HSE06 run on TaNi in P4/mmm, neutral C interstitial, 32-atom cell finished: density of states within about 0.4 eV of the Fermi energy = 0.682 states/eV per atom